Calculated properties

Formula; Symmetry; Case; Theory; Result
CuCdAuSiTe4; I-4; temperature: 600, bands: hse06, carriers: electrons, doping: 19; AMSET without the carriers' screening of phonons (r²SCAN's bands fitted to HSE06's, with spin-orbit coupling); "rate at which polar phonons scatter electrons in the pure crystal at 600 K 33.1 per ps; Seebeck coefficient with 10¹⁹ electrons per cm³ at 600 K by AMSET -200 μV/K"
CuBeAuSiTe4; I-4; temperature: 600, bands: hse06, carriers: electrons, doping: 19; AMSET without the carriers' screening of phonons (r²SCAN's bands fitted to HSE06's, with spin-orbit coupling); "rate at which polar phonons scatter electrons in the pure crystal at 600 K 31.1 per ps; Seebeck coefficient with 10¹⁹ electrons per cm³ at 600 K by AMSET -302 μV/K"
SnTe; Pnma; temperature: 600, bands: hse06, carriers: electrons, doping: 19; AMSET without the carriers' screening of phonons (r²SCAN's bands fitted to HSE06's, with spin-orbit coupling); "rate at which polar phonons scatter electrons in the pure crystal at 600 K 58.8 per ps; Seebeck coefficient with 10¹⁹ electrons per cm³ at 600 K by AMSET -284 μV/K"
InSiTe3; R-3; temperature: 600, bands: hse06, carriers: electrons, doping: 19; AMSET without the carriers' screening of phonons (r²SCAN's bands fitted to HSE06's, with spin-orbit coupling); "rate at which polar phonons scatter electrons in the pure crystal at 600 K 118.4 per ps; Seebeck coefficient with 10¹⁹ electrons per cm³ at 600 K by AMSET -424 μV/K"
SbP; Pnma; temperature: 600, bands: hse06, carriers: electrons, doping: 19; AMSET without the carriers' screening of phonons (r²SCAN's bands fitted to HSE06's, with spin-orbit coupling); "rate at which polar phonons scatter electrons in the pure crystal at 600 K 12.4 per ps; Seebeck coefficient with 10¹⁹ electrons per cm³ at 600 K by AMSET -259 μV/K"
Mg3CdSb8; C222; temperature: 600, bands: hse06, carriers: electrons, doping: 19; AMSET without the carriers' screening of phonons (r²SCAN's bands fitted to HSE06's, with spin-orbit coupling); "rate at which polar phonons scatter electrons in the pure crystal at 600 K 40.1 per ps; Seebeck coefficient with 10¹⁹ electrons per cm³ at 600 K by AMSET -340 μV/K"
Sb₂TeSe₂; R3m; temperature: 600, bands: hse06, carriers: electrons, doping: 19; AMSET without the carriers' screening of phonons (r²SCAN's bands fitted to HSE06's, with spin-orbit coupling); "rate at which polar phonons scatter electrons in the pure crystal at 600 K 70.2 per ps; Seebeck coefficient with 10¹⁹ electrons per cm³ at 600 K by AMSET -195 μV/K"
ordered GaSb₀.₅P₀.₅; I-42d; temperature: 600, carriers: electrons, doping: 19; r²SCAN; "rate at which polar phonons scatter electrons in the pure crystal at 600 K 16.6 per ps; electrons' deformation potential 4.2 eV; electronic permittivity, as AMSET was given it 12.1"
alpha-GeTe; -; temperature: 600, bands: hse06, carriers: electrons, doping: 19; AMSET without the carriers' screening of phonons (r²SCAN's bands fitted to HSE06's, with spin-orbit coupling); "rate at which polar phonons scatter electrons in the pure crystal at 600 K 29.6 per ps; Seebeck coefficient with 10¹⁹ electrons per cm³ at 600 K by AMSET -313 μV/K"
ordered W₀.₇₅Mo₀.₂₅Te₀.₅Se₁.₅; R3m; temperature: 600, bands: hse06, carriers: electrons, doping: 19; AMSET without the carriers' screening of phonons (r²SCAN's bands fitted to HSE06's, with spin-orbit coupling); "rate at which polar phonons scatter electrons in the pure crystal at 600 K 7.2 per ps; Seebeck coefficient with 10¹⁹ electrons per cm³ at 600 K by AMSET -425 μV/K"
RhAsSe; P2₁3; temperature: 600, bands: hse06, carriers: electrons, doping: 19; AMSET without the carriers' screening of phonons (r²SCAN's bands fitted to HSE06's, with spin-orbit coupling); "rate at which polar phonons scatter electrons in the pure crystal at 600 K 25.0 per ps; Seebeck coefficient with 10¹⁹ electrons per cm³ at 600 K by AMSET -537 μV/K"
CuBeAuGeTe₄; I-4; temperature: 600, bands: hse06, carriers: electrons, doping: 19; AMSET without the carriers' screening of phonons (r²SCAN's bands fitted to HSE06's, with spin-orbit coupling); "rate at which polar phonons scatter electrons in the pure crystal at 600 K 12.9 per ps; Seebeck coefficient with 10¹⁹ electrons per cm³ at 600 K by AMSET -255 μV/K"
ordered SnTe₀.₅Se₀.₅; P2₁/c; temperature: 600, bands: hse06, carriers: electrons, doping: 19; AMSET without the carriers' screening of phonons (r²SCAN's bands fitted to HSE06's, with spin-orbit coupling); "rate at which polar phonons scatter electrons in the pure crystal at 600 K 60.7 per ps; Seebeck coefficient with 10¹⁹ electrons per cm³ at 600 K by AMSET -303 μV/K"